1. B2NbO8Ta (space group #51), (2,2) superlattice: PBEsol average nearest-neighbor distance around Nb (CN = 8) 2.069 angstrom